Computed values

solution-phase equilibrium C2H4O3 + [Hf(OH)2(H2O)6]²⁺ ⇌ [Hf(C2H2O3)(H2O)6]²⁺ + 2 H2O (solvent: water), ligand, in any protonation state: glycolate | LC-ωPBE-D3(BJ)/SMD//B3LYP-D4 with no outer waters (remark: not checked against measurements, and ωB97M-V/SMD's mean absolute error on binding constants is 9.3 log units) | base-10 logarithm of the equilibrium constant at 25 °C 7.2
monoclinic ZrO2 (No. 14), substitutional C impurity at the O site neighboring a substitutional Sr impurity at the Zr site (C_O–Sr_Zr), charge -2, at a 4-fold site of O, C1 symmetry, local vibrational mode: the only one, an asymmetric Zr-C-Zr stretch | r²SCAN (remark: its lab check passed, but had no case like this; the structure may be metastable in r2SCAN) | change in harmonic wavenumber when the defect's carbon-12 atom is replaced by carbon-13 -27.8 1/cm
gaseous YH(tBu)2, name: bis(tert-butyl)hydridoyttrium | r²SCAN-D4//ωB97X-D3(BJ) (remark: not checked against measurements) | ionization energy without geometry relaxation 6.81 eV | adiabatic ionisation energy to the rearranged cation 6.24 eV | adiabatic electron affinity (rearranged anion) 0.72 eV | anion VDE (rearranged anion structure) 0.86 eV
reconstructed clean β-Si3N4(0001) surface after adsorption of 2.7 Cl/nm², reaction Cl(g) → Cl(surface), 1.50 nm² surface cell | r²SCAN+rVV10 (remark: not checked against measurements; a rebuilt layer, which a real surface needn't reach; its edge-sharing tetrahedra may be unusually reactive) | average reaction energy from zero to this coverage -3.66 eV
reaction Ru(CH2CHCHCH2)(PhEt)* → Ru(PhEt)* + CH2CHCHCH2* on Ru(0001) precovered with 7.5 O per nm², 1.59 nm² cell, PhEt: ethylbenzene | harmonic transition-state theory on RPBE//rev-vdW-DF2 (remark: the barrier may be far too high, as the path may not begin at the reactant's lowest pose; DFT didn't follow the whole path; the saddle is mainly another motion than the bond's breaking; may be too fast, as any rise to the separated fragments isn't counted) | common logarithm of the reaction probability per surface collision from the gas phase at 300 °C, layer blocking not included -27.0
O vacancy with added H and OH near the interface of SiO2 on Si0.5Ge0.5(001) strained to Si, 0.3 Å from interface 1 on the Si0.5Ge0.5 side | HSE (remark: one site in one model; a lower structure may be missing; not checked against measurements) | binding energy (positive if bound) relative to a free H atom and a free OH radical (charge 0 before and after) 6.44 eV | binding energy (positive if bound) relative to a free H atom and a free OH radical (Fermi level at the VBM of Si0.5Ge0.5) 6.44 eV | binding energy (positive if bound) relative to a free H atom and a free OH radical (Fermi level at mid-gap of Si0.5Ge0.5) 6.44 eV | binding energy (positive if bound) relative to a free H atom and a free OH radical (Fermi level at the CBM of Si0.5Ge0.5) 6.44 eV
gaseous RuCpCl(CO)2, name: dicarbonylchloro(cyclopentadienyl)ruthenium | G0W0@ωB97X-D3(BJ)//ωB97X-D3(BJ) (remark: not checked against measurements) | IE of occupied level 1, numbered from the top with degenerate levels merged 8.4 eV | IE of occupied level 2, numbered from the top with degenerate levels merged 8.8 eV | IE of occupied level 3, numbered from the top with degenerate levels merged 9.4 eV | IE of occupied level 4, numbered from the top with degenerate levels merged 10.4 eV | IE of occupied level 5, numbered from the top with degenerate levels merged 10.5 eV | IE of occupied level 6, numbered from the top with degenerate levels merged 10.8 eV
a-InGaZnO4 (cooling rate 3 K/ps), H atom (of a hydroxyl; nearest O at 1.018 and 1.54 Å; its O has Ga at 1.89 Å (which has 4 O), Zn at 2.03 Å (4 O), Zn at 2.13 Å (5 O)) at interstitial H (charge +1; as a hydroxyl; nearest metals Ga at 2.2 Å, Zn at 2.4 Å, Zn at 2.4 Å, Zn at 2.5 Å and In at 2.7 Å) | LAK on r²SCAN geometries (remark: such values missed their lab check, which had only other elements; a learned potential made the glass) | ²H NMR quadrupolar coupling parameter C_Q 0.144 MHz | asymmetry parameter η of the electric field gradient tensor 0.12
reaction Ir(EtCp)(cod)* + O* → Ir(cyclo[C(CHCH3)CHCHCHCH])(cod)* + OH* on Ir(211) precovered with 7.7 O per nm², 1.82 nm² cell, cod: 1,5-cyclooctadiene | RPBE//rev-vdW-DF2 (remark: the clean surface was searched harder than the layer; it binds differently on the clean surface; the clean surface's cell may differ in width) | ETS(covered) − ETS(clean), both relative to the gas phase 0.60 eV
reaction of the HF2⁻ anion with GaCl2(H2O)–OGa(OH)2(H2O) (model compound for Ga2O3) that cleaves the Ga–O linkage in water, with 3 extra explicit water molecules and 1 M etchant, route where the new group first attaches to the metal | ωB97M-V/SMD//B3LYP-D4 (remark: this method missed its lab check; another path, with a much lower barrier, may be taken instead; the metal has fewer neighbors than in many solids, so may react far more easily than its film; the metal may hold too few waters; ωB97M-V's barriers on metals are below measured ones; forms with a further bridge, which can be much lower, were left out) | overall free-energy barrier ΔG‡ (25 °C, largest climb from the reactants or any earlier minimum) 29.5 kJ/mol | log10(k_Eyring/s⁻¹) per bond at 25 °C with 1 mol/L etchant 7.6
zinc-blende GaP (F-43m), Ce on Ga's site, with the pure elements as reservoirs | rev-vdW-DF2 with HSE06 band edges (remark: not checked against measurements) | defect formation energy E^f for a mid-gap Fermi level 1.02 eV | stable charge state q at midgap EF 0.00 e
reaction Al(CH3CH(CH2)CH3)2(acac)* → Al(CH3CH(CH2)CH3)2* + acac* on Al-terminated NiAl(100), acac: acetylacetonate | harmonic transition-state theory on RPBE//rev-vdW-DF2 (remark: only an estimate, as no saddle converged) | log10 of the rate constant of the forward reaction in s⁻¹ at 200 °C 5.2 | log10 of the rate constant of the forward reaction in s⁻¹ at 300 °C 6.8 | log10 of the rate constant of the forward reaction in s⁻¹ at 400 °C 7.9 | log10 of the reverse rate constant in s⁻¹ at 300 °C, per site at unit coverages 6.4 | log10 of the fraction of gas-phase collisions with the surface that lead to reaction at 300 °C -5.4
HfZrO4 (No. 7), substitutional N impurity at the O site neighboring a substitutional Sc impurity at the Hf site (N_O–Sc_Hf), polar orthorhombic phase, Hf and Zr in alternate (001) planes, charge 0, at a 3-fold site of O, C1 symmetry, atom: the defect's N, with 1 O, 1 Hf, 1 Sc and 2 Zr as neighbours | r²SCAN | maximum eigenvalue of the atom's 3×3 on-site Hessian block (all other atoms frozen) 23.2 eV/Å² | second-largest eigenvalue of the single-atom Hessian (all other atoms frozen) 16.0 eV/Å² | minimum principal value of the onsite force-constant tensor Φii (all other atoms clamped) 8.04 eV/Å²
a-Ga-Zn-O (cation ratio Ga:Zn = 1:5), O atom (neighbours Zn at 1.84 Å (which has 3 O), Zn at 1.89 Å (4 O), Zn at 1.94 Å (4 O); 2.89 Å from the defect) at an O vacancy (charge 0; the missing O was bonded to 1 Ga and 2 Zn; nearest metals Ga at 1.6 Å, Zn at 1.7 Å, Zn at 2.4 Å, Zn at 2.8 Å and Zn at 2.8 Å), 1 eV smearing, energy calibration from the experimental ZnO peak position | r²SCAN with a full core hole (remark: such values missed their lab check; a learned potential made the glass) | onset energy of the oxygen K-edge NEXAFS spectrum at the 0.25 Mb level 531.23 eV | intensity-weighted mean energy of the O K-edge absorption (528–548 eV) 538.54 eV | position of the 1st of 2 absorption peaks at the O K edge 533.6 eV | hν at the 2nd of 2 O K-edge absorption maxima 536.6 eV
WC (P-6m2), Sb migration by the vacancy mechanism, on W's site, paired with a vacancy of W | RPBE on r²SCAN geometries (remark: not checked against measurements) | binding energy of the solute–vacancy pair (positive values mean binding) 0.71 eV
reaction AlCpI2* → AlI2* + (Cp)* on Al/Cu-terminated θ-CuAl2(101) | harmonic transition-state theory on rev-vdW-DF2 (remark: this method missed its lab check on barriers) | log10 of the rate constant of the forward reaction in s⁻¹ at 200 °C 6.4 | log10 of the rate constant of the forward reaction in s⁻¹ at 300 °C 7.4 | log10 of the rate constant of the forward reaction in s⁻¹ at 400 °C 8.1 | log10 of the reverse rate constant in s⁻¹ at 300 °C, per site at unit coverages 9.7 | log10 of the fraction of gas-phase collisions with the surface that lead to reaction at 300 °C 0.0
zircon-type ZrSiO4, Si vacancy (V_Si), total spin moment of 0 μB in the -2 charge state and 1 μB in the -3 charge state, with a metastable structure in the -2 charge state | HISS (remark: one charge is never the lowest (negative U); this method missed its lab check) | (2-/3-) charge transition level above the VBM 2.70 eV | (2-/3-) charge transition level below the CBM 4.72 eV
amorphous InGaZnO_x (In/Ga/Zn molar ratio 3/2/1), In atom (with a share of the trapped electrons; neighbours O at 2.10, 2.16 and 2.22 Å; nearest metal In at 2.90 Å; 1.87 Å from the defect) at an O vacancy (charge 0; the missing O was bonded to 3 In; nearest metals In at 1.9 Å, In at 1.9 Å, In at 2.5 Å, In at 3.0 Å and Ga at 3.4 Å) | r²SCAN (remark: a learned potential made the glass) | change in atomic-sphere s occupancy Δns (same atom, with the defect minus without) 0.13
a-In-Zn-O (cation ratio In:Zn = 1:3), O atom (bonded to 2 In and 2 Zn; 2.89 Å from the defect) at an O vacancy holding one H (charge +1; as H on metal; the missing O was bonded to 1 In and 3 Zn; nearest metals Zn at 1.7 Å, Zn at 2.2 Å, In at 2.2 Å, Zn at 2.5 Å and Zn at 3.2 Å) | r²SCAN (remark: such values missed their lab check; a learned potential made the glass) | C_Q (e²qQ/h) of ¹⁷O -2.91 MHz | asymmetry parameter η of the electric field gradient tensor 0.14
Ti5Si3 (No. 193), diffusion of interstitial Cl, HCl/H2 atmosphere with 1 bar of each gas, along the fastest direction [001], extrapolated from the dilute regime assuming no compound forms | r²SCAN + harmonic transition-state theory (remark: not checked against measurements; one saddle of the network is mostly a move of host atoms, with an assumed prefactor; beyond the dilute limit, so only a formal value) | log₁₀ of the permeability Φ (atoms m⁻¹ s⁻¹) at 100 °C -13.6 | log₁₀ of the permeability Φ (atoms m⁻¹ s⁻¹) at 400 °C -0.3
Re (No. 194), under (0001)[2-1-10] shear, all other stress components relaxed | r²SCAN (remark: in r2SCAN the structure is unstable, or nearly so, even before it's strained) | relative change in shear-plane spacing at 1.4% shear strain 0.0 % | relative change in shear-plane spacing at 3.5% shear strain 0.1 % | relative change in shear-plane spacing at 7% shear strain 0.3 % | relative change in shear-plane spacing at 10.5% shear strain 0.5 % | relative change in shear-plane spacing at 12.2% shear strain 0.4 % | relative change in shear-plane spacing at 13% shear strain 0.3 %
Si (No. 227), vanadium interstitial at the 30° Shockley partial, Burgers vector 1/6⟨112⟩, line along ⟨110⟩, glide plane (111), core structure: glide set, with its core atoms paired along the line, one defect per 15.4 Å of line | r²SCAN | d_min(V–X) in bulk, X = any neighboring atom, charge state +1 2.47 angstrom | Löwdin charge of V in the bulk, charge state +1 0.61 e | Hirshfeld magnetic moment of V in the bulk in charge state +1 2.41 Bohr magnetons
Ruddlesden-Popper phase Ba4Ti3O10, (001) film at 0% biaxial strain, space group Fmm2, the ideal Ruddlesden-Popper cell's axes a ≤ b, single domain at 0 K and fixed strain | r²SCAN+rVV10 with PBEsol's Born charges and ε∞ (remark: this method missed its lab check; the cell is polar, so this may be a frozen ferroelectric's response) | mean static dielectric constant ε0 45.7 | static k value in the film thickness direction 38.0 | a-axis static dielectric constant 49.6 | static κ along the b axis 49.6 | total (ionic + electronic) dielectric constant in the c direction 38.0
reaction Cu(CF2C(O)CHC(CF3)O)(hfac)* → Cu(CF2C(O)CHC(CF3)O)* + hfac* on Al/Cu-terminated η2-CuAl(001) (axes b < c < a), hfac: hexafluoroacetylacetonate | rev-vdW-DF2 (remark: this method puts whole depositions too far uphill) | ΔrE for separately adsorbed species -0.75 eV